First-principles data

zinc-blende boron monoarsenide (+4.5% axial strain in the [111] direction) was studied in HSE06@PBE, where its calculated band gap equals 1.67 eV. When unstrained BAs (cubic, F-43m) is measured, the band gap is 1.81 eV.
KO3Br (R3m, No. 160) (+3.6% equibiaxial strain in (0001), other strain components zero) was studied in DFT-LDA, where its energy relative to the unstrained cell equals 9.473 meV/atom and its mean in-plane stress, positive in tension equals 2.480 GPa.